{"formula": "the reaction CH3OH* → CH3* + OH* on Mo(110) precovered with 8.0 O per nm²", "case": "1.12 nm² cell", "xc": "harmonic transition-state theory on r2SCAN+rVV10//rev-vdW-DF2", "remark": "the same calculation in rev-vdW-DF2 missed its lab check on clean surfaces' barriers; any barrier to entering the layer is left out", "log10 of the reactive uptake coefficient at 300 °C, excluding site blocking by the layer": -2.9}
{"formula": "In-Zn-O in the amorphous phase (In:Zn at. ratio 2:1)", "case": "In atom (with a share of the trapped electrons; neighbours O at 2.11, 2.14, 2.17 and 2.19 Å; nearest metal In at 2.92 Å; 4.39 Å from the defect) at interstitial H (charge -1; as a hydroxyl; nearest metals Zn at 2.5 Å, Zn at 2.6 Å, Zn at 2.6 Å, In at 2.7 Å and In at 2.8 Å)", "xc": "LAK on r2SCAN geometries", "remark": "such values missed their lab check, which had only other elements; a learned potential made the glass; it may ionize in a larger cell; metals trap two of the electrons, and in HSE06 such forms are almost never as stable as charge +1", "quadrupole coupling constant C_Q of ¹¹⁵In [MHz]": 143, "asymmetry parameter η of the electric field gradient tensor": 0.38}
{"formula": "m-HfO2", "case": "interstitial magnesium, charge +2, no free-carrier scattering, 1e20 defects/cm³, averaged over directions", "xc": "HSE06 (partly with r2SCAN force constants) + T-matrix and Boltzmann transport", "remark": "the same calculation in r2SCAN missed its lab check on dopants that give free carriers; the defect's scattering is probably a little low; the host's anharmonic force constants fit less well than usual", "lattice thermal conductivity at 300 K with a boundary scattering length of 20 nm [W/m·K]": 4.59, "lattice thermal conductivity at 300 K with a boundary scattering length of 100 nm [W/m·K]": 6.85, "lattice thermal conductivity at 300 K with a boundary scattering length of 1000 nm [W/m·K]": 9.50}
{"formula": "CdTe", "sg": "F-43m", "case": "Ag_i at the Te-core interstitial-type Frank partial, Burgers vector 1/3⟨111⟩, line along ⟨110⟩, fault plane (111), lowest core structure found, one defect per 18.5 Å of line", "xc": "r2SCAN meta-GGA", "nearest-neighbor distance of Ag at the dislocation core, charge state +1 [angstrom]": 2.70, "Löwdin atomic charge of Ag at the dislocation core (defect charge state +1) [e]": 0.48, "lowest-energy site to core center distance (q = +1) [angstrom]": 1.8, "excess Voronoi volume of its most stable site in the clean dislocation core, for charge state +1 [%]": 6.9}
{"formula": "(La, Ta):ZrO2, antipolar orthorhombic Pbca, La/(all cations) = 6.25%, Ta/(all cations) = 6.25%", "case": "clamped to the polar phase's (001) plane at -2% biaxial strain, in its own lowest orientation, one quasi-random Zr28La2Ta2O64 cell", "xc": "r2SCAN+rVV10", "remark": "not checked against measurements", "film energy relative to the polar orthorhombic phase (Pca2_1) film [meV per formula unit]": -42.4}
{"formula": "a-InGaZnO4 obtained at a quenching rate of 3 K ps⁻¹", "case": "O atom (neighbours Ga at 1.87 Å (which has 3 O), Ga at 1.89 Å (4 O), Zn at 2.05 Å (4 O); 2.21 Å from the defect) at an O vacancy holding one H (charge -1; as H on metal; the missing O was bonded to 1 In, 1 Ga and 1 Zn; nearest metals Zn at 1.7 Å, In at 2.0 Å, Ga at 2.6 Å, Ga at 3.4 Å and Ga at 3.6 Å)", "xc": "LAK ΔSCF on r2SCAN geometries", "remark": "not checked against measurements; a learned potential made the glass; metals trap two of the electrons, and in HSE06 such forms are almost never as stable as charge +1; without the cell's charged background, about 0.2 eV higher per unit of positive charge", "O 1s binding energy relative to the average for oxygen in the defect-free film [eV]": -0.32}
{"formula": "diamond (C)", "case": "complex of substitutional boron and a lattice vacancy, net spin 1 μB at charge -2 and 0 μB at charge -3", "xc": "HISS", "remark": "the pair isn't bound at some charges; an unsure charge correction; such values missed their lab check", "reorganization energy in charge state -2, from the optimized geometry of charge state -3 [eV]": 0.22, "Huang–Rhys factor in charge state -2, starting from the geometry of charge state -3": 3.2, "effective phonon energy at charge -2, -2/-3 configuration coordinate [meV]": 69, "reorganization energy in charge state -3, from the optimized geometry of charge state -2 [eV]": 0.18, "Huang–Rhys factor in charge state -3, starting from the geometry of charge state -2": 3.0, "effective phonon energy at charge -3, -2/-3 configuration coordinate [meV]": 61}
{"formula": "Ge dangling bond (backed by two Si and one Ge) with added OH near the interface of SiO2 on relaxed Si0.5Ge0.5(001)", "case": "0.5 Å into the Si0.5Ge0.5 from interface 2", "xc": "TASK", "remark": "one site in one model; one charge is only metastable; a lower structure may be missing; the passivant doesn't stay bonded at the defect; the defect moves or rebonds away from this site; its rebonding leaves an atom further out short of a bond; its depth differs with its charge; the same calculation in HSE06 missed its lab check", "E_t − E_v (0/-1), Si0.5Ge0.5 [eV]": 1.58}